First-principles data

DFT (r2SCAN) predicts that GaPt2TiSr (I-4m2) (under biaxial strain of -1.5% in the (001) plane) has an ε_⊥ (normal to the (001) plane) of 1.614 %.
DFT (r2SCAN) gives HfGeO4 (I41/a) (-1.2% biaxial strain in the (001) plane) an ε_⊥ (normal to the (001) plane) of 1.047 %.
DFT (r2SCAN) gives HgNa2Se2 (I4/mmm) (under biaxial strain of +0.8% in the (001) plane) an ε_⊥ (normal to the (001) plane) of -0.135 %.
DFT (r2SCAN) gives InK3Br4 (I4/mmm) (under biaxial strain of +2.4% in the (001) plane) an ε_⊥ (normal to the (001) plane) of -0.661 %.
DFT (r2SCAN) gives PdNb2 (I4/mcm) (under biaxial strain of -2.4% in the (001) plane) an ε_⊥ (normal to the (001) plane) of 1.883 %.
DFT (r2SCAN) gives L10 PtV (under biaxial strain of +1% in the (001) plane) an ε_⊥ (normal to the (001) plane) of -0.653 %.
DFT (r2SCAN) gives Ag2ZnPbS4 (I-4) (-0.5% biaxial strain in the (001) plane) an ε_⊥ (normal to the (001) plane) of 0.758 %.
DFT (r2SCAN) predicts that Sb2O5 (Fdd2) (under biaxial strain of -1% in the (001) plane) (remark: doubtful: two programs disagree under PBEsol) has an ε_⊥ (normal to the (001) plane) of 1.503 %.
DFT (r2SCAN) predicts that RbK2H2F (I4/mmm) (+1.5% biaxial strain in the (001) plane) has an ε_⊥ (normal to the (001) plane) of -0.537 %.
DFT (PBEsol) predicts that Si5C3Ge2 (I-4m2) (+1.6% biaxial strain in the (001) plane) has an ε_⊥ (normal to the (001) plane) of -1.611 %.
DFT (r2SCAN) predicts that TaYAs (I4/mmm) (under biaxial strain of +1.5% in the (001) plane) has an ε_⊥ (normal to the (001) plane) of -0.928 %.
hybrid DFT (HSE06) predicts that MgCaS2 (P4/mmm) (under biaxial strain of +3.6% in the (001) plane) has an ε_⊥ (normal to the (001) plane) of -1.506 %.
DFT (r2SCAN) predicts that ordered AlAs0.5Sb0.5 (P-4m2) (under biaxial strain of +1.2% in the (001) plane) has an ε_⊥ (normal to the (001) plane) of -1.144 %.
DFT (r2SCAN) gives Rb2CdF2I2 (I4/mmm) (-1% biaxial strain in the (001) plane) an ε_⊥ (normal to the (001) plane) of 0.601 %.
DFT (r2SCAN) gives CdPtW (P4/nmm) (under biaxial strain of +3% in the (001) plane) an ε_⊥ (normal to the (001) plane) of -2.934 %.
DFT (r2SCAN) predicts that SrCaHf2N4 (P4mm) (-0.8% biaxial strain in the (001) plane) has an ε_⊥ (normal to the (001) plane) of 0.738 %.
hybrid DFT (HSE06) gives InGa2AlSb4 (P-42m) (-1% biaxial strain in the (001) plane) an ε_⊥ (normal to the (001) plane) of 0.899 %.
r²SCAN+rVV10 predicts that CdIn2F4 (I4/mmm) (under biaxial strain of +1.2% in the (001) plane) has an ε_⊥ (normal to the (001) plane) of -1.051 %.
DFT (r2SCAN) gives ordered Sn0.5Ge0.5O2 (I-4m2) (under biaxial strain of -1.6% in the (001) plane) an ε_⊥ (normal to the (001) plane) of 1.841 %.
DFT (r2SCAN) predicts that YNiHgGe2 (I-4m2) (+1.5% biaxial strain in the (001) plane) has an ε_⊥ (normal to the (001) plane) of -1.533 %.
DFT (r2SCAN) predicts that Au3Pt (C2/m) (under biaxial strain of +2.4% in the (001) plane) has an ε_⊥ (normal to the (001) plane) of -3.601 %.
DFT (r2SCAN) predicts that PtIr2Ti3 (P4/mmm) (under biaxial strain of +1.2% in the (001) plane) has an ε_⊥ (normal to the (001) plane) of -1.188 %.
DFT (r2SCAN) gives FeNb5 (P4/mmm) (under biaxial strain of +1.6% in the (001) plane) an ε_⊥ (normal to the (001) plane) of -1.635 %.
DFT (r2SCAN) gives Zr3AgZn2 (P4/mmm) (+0.8% biaxial strain in the (001) plane) an ε_⊥ (normal to the (001) plane) of -1.203 %.